r2SCAN+rVV10 run on In1 Sb1 Sn3 in Imma, (013) surface finished: E_surf = 0.68 J/m²
r²SCAN run on F2 Hg1 in Fm-3m, (111) surface finished: E_surf = 0.34 J/m²
r2SCAN+rVV10 run on Co4 Ge4 Mg1 Mo3 in I-42m, (111) surface, spin polarization neglected (remark: may be polar) finished: E_surf = 2.66 J/m²
r²SCAN run on Co1 La1 Si2 in Cmcm, (131) surface finished: E_surf = 1.24 J/m²
r2SCAN+D4 run on Lu2SiBr2 in P-3m1, (0001) surface finished: E_surf = 0.08 J/m²
r2SCAN+rVV10 run on SrTe in I-43m, (211) surface finished: E_surf = 0.48 J/m²
r²SCAN run on Cu3 Ga5 Mn8 in P4/mmm, (101) surface finished: E_surf = 1.32 J/m²
r²SCAN run on cristobalite-type PON in I212121, (010) surface finished: E_surf = 1.26 J/m²
r²SCAN run on Fe3 Mn1 in Fm-3m, (210) surface finished: E_surf = 2.14 J/m²
r²SCAN run on C1 Mo1 in P42mc, (106) surface finished: E_surf = 3.45 J/m²
r²SCAN run on Li2PtCu in Fm-3m, (110) surface finished: E_surf = 0.94 J/m²
r²SCAN run on Zn2Co3MoS8 in P-43m, (100) surface, no spin finished: E_surf = 1.20 J/m²
r2SCAN+rVV10 run on H1 N2 Si1 Ta1 in P3m1, (01-12) surface finished: E_surf = 2.18 J/m²
r²SCAN run on Fe5 P3 Sr1 in Cmcm, (100) surface finished: E_surf = 1.44 J/m²
r²SCAN run on C1 Mn3 V1 in Pm-3m, (310) surface finished: E_surf = 1.95 J/m²
r2SCAN+rVV10 run on Fr4 Sn1 Te4 in P-421c, (101) surface, differently terminated finished: E_surf = 0.30 J/m²
r²SCAN run on LiLu(NO3)3Cl in P1, (121) surface (remark: perhaps lowered by a distortion) finished: E_surf = 0.11 J/m²
r2SCAN+U run on orthorhombic FeGaO3 in Pna21, (011) surface (remark: may be polar) finished: E_surf = 1.20 J/m²
r²SCAN run on NbPO5 in C2/c, (101) surface finished: E_surf = 0.30 J/m²
r²SCAN run on CaBe4CN2 in P4/mmm, (102) surface finished: E_surf = 1.29 J/m²
r²SCAN run on Li5 Mg1 Mn2 N3 S1 in Pc, (11-1) surface (remark: may be polar) finished: E_surf = 0.92 J/m²
r2SCAN+rVV10 run on As1 Li1 Mn1 in F-43m, (110) surface finished: E_surf = 0.90 J/m²
GGA-PBEsol run on Al2 Mn1 Rh1 in I4/mmm, (112) surface finished: E_surf = 1.93 J/m²
r²SCAN run on Te1 Zr1 in I41md, (110) surface finished: E_surf = 1.12 J/m²